Q: What does DFT (LDA) give for 3R-MoS2 (uniaxially strained by +3% along [0001])?
A: The calculated direct band gap is 1.702 eV.